Computed values

compound & space group & case & functional & remark & result \\
\hline
Si(100) (2×1) reconstructed surface with every dimer atom capped by one Cl & - & reaction Cl* + B2H6 → H* + B2H5Cl, 1.18 nm² of surface per supercell & r2SCAN+rVV10 & - & product-state length of the newly formed H–Si bond 1.49 Å \\
the gas-phase ion-pair formation e⁻ + BrF4 → BrF3⁺ + F⁻ + e⁻ & - & - & B2GP-PLYP-D3(BJ)//ωB97X-D3(BJ) & not checked against measurements & thermodynamic energy threshold E_thr at 0 K 9.76 eV \\
Σ3 (441)//(225) asymmetric [11̄0] tilt boundary of a rock-salt MgO bicrystal & - & - & PBEsol & not checked against measurements & grain boundary energy per unit area 1.660 J m⁻² \\
single Mo atom on unsupported 1H-phase WS₂ monolayer with one substitutional O at an upper-face S site & - & adsorbed state reached from the upper face, periodic substrate layer of 81 atoms & HSE06+rVV10 on r2SCAN+rVV10 geometries & - & top filled electronic level, measured from the vacuum level on the side where the atom sits -5.15 eV; ε_LUMO relative to E_vac on the atom's side -3.60 eV \\
Al(CH₃)₃Br(a) → Al(CH₃)₃(a) + Br(a) on the W(110) facet & - & - & harmonic transition-state theory on RPBE//rev-vdW-DF2 & no saddle, as the path falls straight to the products; further bonds break past the saddle & log10 kb (s⁻¹ per site, unit coverages) at 300 °C 11.8 \\
detachment of acac from SiH₃ in SiH₃OC(CH₃)(CHC(CH₃)(O))* on Mo(110), with both fragments remaining adsorbed & - & acac: acetylacetonate & r2SCAN+rVV10//rev-vdW-DF2 & not checked against measurements; a lower, chelated state may have been missed & ΔE of reaction with adsorbates at infinite separation -0.71 eV \\
two-atom system of uncharged Ca and Tl in free space & - & lowest-energy state found, separate α and β spatial orbitals & scalar-relativistic ωB97M-V & unlike r2SCAN's & net number of unpaired electrons at 1.4 Å 1; net number of unpaired electrons at 2.6 Å 1 \\
amorphous Ga2O3 & - & Ga atom (neighbours O at 1.86, 1.96, 1.97, 2.03, 2.13 and 2.22 Å; nearest metal Ga at 2.93 Å; 3.04 Å from the defect) at interstitial H (charge 0; as H on metal; nearest metals Ga at 1.8 Å, Ga at 2.3 Å, Ga at 2.7 Å, Ga at 3.0 Å and Ga at 3.0 Å) & LAK on r2SCAN geometries & a learned potential made the glass; this form is never the stable one in HSE06 & local s spin magnetization inside the PAW sphere -0.001 electrons; atomic p spin population (PAW sphere) -0.002 electrons; net spin of d character in the atom's projector augmented-wave sphere -0.001 electrons \\
aqueous conversion of [Bi(C2H8N2)(H2O)5]³⁺ (capped trigonal prismatic, singlet, ligand bound by 2 amine N) to [Bi(C2H9N2)(OH)(H2O)5]³⁺ (pentagonal bipyramidal, singlet, ligand bound by 1 amine N, protonated at amine N) & - & balanced by liquid water; ligand, in any protonation state: ethylenediamine & ωB97M-V/SMD//B3LYP-D4 with 12 explicit outer waters and a learned potential's vibrations & not checked against measurements; unsure by about 10 kJ/mol & ΔG° at 25 °C 10.0 kJ/mol \\
SiO₂ (amorphous, surface OH: 4.1 nm⁻²) & - & band of the bend of OH bonded to Si (3 modes per cell) at the reacting site after the step O-H* + HfCl4 → O-HfCl3* + HCl, computational cell 1.5 nm² in area & PBEsol & such values missed their lab check in r2SCAN+rVV10; one small patch, and a learned potential made the glass; the product may have lower forms & ω_harm (intensity-weighted mean) 874 cm⁻¹ \\
HfO₂ glass & - & reaction Hf-O + H2O → Hf-OH + H-O of one molecule with one Hf-O bond, at one representative 2.21 Å Hf–O bond, attacked Hf coordinated by 6 O, leaving O by 4 Hf at 92°, 97° and 121° to that bond & rev-vdW-DF2 on r2SCAN+rVV10 geometries & the same calculation in r2SCAN+rVV10 missed its lab check on reaction energies; a learned potential made the glass; other bonds change too; the search is unsure in glasses with a metal & E(product) − E(empty glass) − E(free molecule) 1.22 eV \\
bixbyite In₂O₃ & - & In-vacancy-assisted migration of In-site Y, path: the lowest for long-range travel, charge -3 & r2SCAN & a rival form or path lies close; not checked against measurements & migration barrier at a hydrostatic volumetric strain of -1.5% 2.331 eV; migration barrier at a hydrostatic volumetric strain of +1.5% 2.371 eV; Em at -2% biaxial (001) in-plane strain, most favourable orientation 2.032 eV; Em at +2% biaxial (001) in-plane strain, most favourable orientation 2.096 eV; Em under [110] uniaxial stress at -1% strain (most favourable orientation) 2.298 eV; Em under [110] uniaxial stress at +1% strain (most favourable orientation) 2.334 eV \\
Pt in place of one Si atom in the top plane of the Si-terminated MnP-type RhSi(011) surface & - & axes b < a < c & rev-vdW-DF2 & - & vertical position of Pt above the clean surface's outermost atoms 0.47 Å; off-centre displacement of the platinum atom 0.54 Å; d_min(Pt–Si) 2.44 Å; d_min(Pt–Rh) 2.59 Å; q_Bader(Pt) -0.47 e; maximum host-atom displacement 0.20 Å \\
reduced-density amorphous InGaZnO₄ (ρ = 5.24 g cm⁻³) & - & Zn atom (bonded to 4 O at 1.88 to 2.07 Å), quenched, defect-free, sample ID 4 & HSE06 on r2SCAN geometries & such values missed their lab check; a learned potential made the glass & electric quadrupole interaction constant C_Q(⁶⁷Zn) -30.8 MHz \\
gaseous BH(CO) & - & name: carbonylhydridoboron & r2SCAN-D4//ωB97X-D3(BJ) & not checked against measurements & first vertical ionization energy 9.68 eV; adiabatic ionization energy (AIE) 9.45 eV; vertical electron affinity 0.93 eV; EA_adiab 1.04 eV; anion vertical electron detachment energy (VEDE) 1.12 eV \\
wurtzite AlN & P63mc & Ge on N's site, in its lowest form at each charge & HSE06 & not checked against measurements & (0/+) thermodynamic transition level above the valence band edge 2.33 eV; d(ET − EV)/dp, +1/0 level 9 meV/GPa; pressure dependence of the (+1/0) level depth below EC, d(EC − ET)/dP 35 meV/GPa \\